{"formula": "Ru(0001) (clean surface)", "case": "reaction [C4H9S]* + Hf(NO3)4 → NO3* + [C4H9S]Hf(NO3)3 at a full inhibitor layer of butanethiol (bound by BuSH → C4H9S* + ½ H2; 5.7 per nm²), less one molecule per cell,, 1.57 nm² cell", "xc": "rev-vdW-DF2//r2SCAN+rVV10", "remark": "not checked against measurements", "reaction energy (from the separated reactants to the separated products) [eV]": 1.83}